DFT results

Q: What does r2SCAN give for Fe2Sr2CaBa3O12 (space group No. 81)?
A: The formation enthalpy is -2.28 eV/atom.

Q: What does r2SCAN give for VZr3N (space group No. 12)?
A: The formation enthalpy is -0.70 eV/atom.

Task: estimate the r2SCAN+SOC result for Zn3Hf3N (space group No. 227) (remark: doubtful: it includes the strain energy of another functional's geometry).
Answer: formation enthalpy -0.79 eV/atom

Task: estimate the TM result for PdTa2S6 (space group No. 12) (remark: doubtful: it includes the strain energy of another functional's geometry).
Answer: formation enthalpy -0.93 eV/atom

Task: estimate the PET-OMat-S (machine-learned potential) result for TaFeB4 (space group P6/mmm).
Answer: formation enthalpy -0.38 eV/atom

Task: estimate the vdW-DF3-opt2 result for Hf4ZrSc3Al12 (space group P1) (remark: doubtful: it includes the strain energy of another functional's geometry).
Answer: formation enthalpy -0.41 eV/atom

Q: What does PET-OMat-S (machine-learned potential) give for Sn4Fe4Ru3OsZr4 (space group No. 215)?
A: The formation enthalpy is -0.34 eV/atom.

Task: estimate the PBEsol result for W5NbTa4 (space group No. 123).
Answer: formation enthalpy -0.09 eV/atom

Q: What does r2SCAN-L give for LaIrAl3 (space group I4mm) (remark: doubtful: it includes the strain energy of another functional's geometry)?
A: The formation enthalpy is -0.76 eV/atom.

Q: What does PBEsol give for CuZnMg5Ca (space group No. 44)?
A: The formation enthalpy is -0.07 eV/atom.

Task: estimate the r2SCAN result for Ti2CO (space group No. 141).
Answer: formation enthalpy -1.97 eV/atom

Q: What does rev-vdW-DF2 give for Nb2Zr2CN (space group No. 99)?
A: The formation enthalpy is -0.71 eV/atom.